Calculated properties

At the GGA-PBE level, a neutral C vacancy in Si2Ge5C (P3m1) (32-atom cell) shows an electronic DOS in a window of about ±0.4 eV centered on the Fermi energy of 0.145 states/eV per atom.
According to PW91, EuMg (Pm-3m) (remark: doubtful) has an electronic DOS in a window of about ±0.2 eV centered on the Fermi energy of 1.452 states/eV per atom and a near-EF spin polarization of 51.05 %.
According to GGA-PBEsol, MnP-type PdGe (Pnma) has an electronic DOS in a window of about ±0.4 eV centered on the Fermi energy of 0.292 states/eV per atom.
At the r²SCAN level, ordered Hf0.5Zr0.5Al3 (Cmcm) shows an enthalpy of formation of -0.5 eV per atom.